Within r2SCAN+rVV10 with HSE06 band edges, W (110) on top of AlN (112̄0) (wurtzite structure) is found to have an electron barrier of 2.67 eV. a cubic Pd₃Sn (100)/tetragonal Cu₂WS₄ (001) Schottky contact was studied in r2SCAN+rVV10 with HSE06 band edges (remark: this method failed a lab check: a barrier's change between two metals on one substrate), where its electron barrier equals 0.73 eV and its hole barrier equals 1.57 eV. Within r2SCAN+rVV10 with HSE06 band edges, CuZn (110) on top of GaPO₄ (011̄2) (berlinite structure) is found to have an electron barrier of 2.48 eV. an orthorhombic Cu₃Ge (100)/orthorhombic AlInN₂ (110) [wurtzite (10-10)] Schottky contact was studied in r2SCAN+rVV10 with HSE06 band edges (remark: this method failed a lab check: a barrier's change between two metals on one substrate), where its electron barrier equals 0.63 eV and its hole barrier equals 1.89 eV. Within r2SCAN+rVV10 with HSE06 band edges, a β-WP₂ (010)/rhombohedral CsICl₂ (101̄1) Schottky contact (remark: this method failed a lab check: a barrier's change between two metals on one substrate) is found to have an electron barrier of 0.44 eV and a hole barrier of 2.77 eV. Within r2SCAN+rVV10 with HSE06 band edges, a tetragonal Sn (100)/hexagonal AlN (101̄0) Schottky contact (remark: this method failed a lab check: a barrier's change between two metals on one substrate) is found to have an electron barrier of 2.47 eV and a hole barrier of 3.17 eV. Within r2SCAN+rVV10 with HSE06 band edges, Ni (111) on top of LaOBr (001) (matlockite structure) is found to have an electron barrier of 1.35 eV. a MAX-phase Ti₂AlN (0001)/cubic Ba₂MgWO₆ (111) Schottky contact was studied in r2SCAN+rVV10 with HSE06 band edges (remark: this method failed a lab check: a barrier's change between two metals on one substrate), where its electron barrier equals 0.26 eV and its hole barrier equals 4.03 eV. the TaC (100)/single-layer MoSSe (S side down) junction was studied in r2SCAN+rVV10 with HSE06 band edges (remark: this method failed a lab check: a barrier's change between two contacts, against spectra), where its electron barrier equals 0.17 eV and its hole barrier equals 1.777 eV. AuGa in contact with CdSe (0001) was studied in r2SCAN with HSE06 band edges (remark: this method failed its lab check), where its electron barrier equals -0.04 eV and its hole barrier equals 1.46 eV. Zr₃Co in contact with GaN (0001) was studied in r2SCAN with HSE06 band edges (remark: this method failed its lab check), where its electron barrier equals 0.35 eV and its hole barrier equals 2.80 eV. Within r2SCAN with HSE06 band edges, Ti₃SiC₂ in contact with 4H-SiC (0001̄) (remark: this method failed its lab check) is found to have an electron barrier of 0.49 eV and a hole barrier of 2.65 eV. Experiment gives Ti3SiC2 on SiC (4H) a Schottky barrier for holes of 0.46 eV (Al-implanted p-type, 1e20 cm-3, annealed ohmic contact, thermionic field emission analysis, contact resistivity vs temperature). the a-La₀.₇Hf₀.₃O₁.₄₁N₀.₁₆–4H-SiC interface was studied in r2SCAN with hybrid band edges (remark: a learned potential made the glass; this method failed a lab check: barrier for electrons), where its electron barrier equals 0.604 eV. Rh (111) on top of Li₂CO₃ (001) (zabuyelite structure) was studied in r2SCAN+rVV10 with HSE06 band edges, where its electron barrier equals 4.16 eV. Within r2SCAN with HSE06 band edges, NbPt₂ in contact with ZnO (101̄0) (remark: this method failed its lab check) is found to have an electron barrier of 0.08 eV and a hole barrier of 2.42 eV. Nb₃Ga in contact with InP (110) was studied in r2SCAN with HSE06 band edges (remark: this method failed its lab check), where its electron barrier equals -0.02 eV and its hole barrier equals 1.36 eV.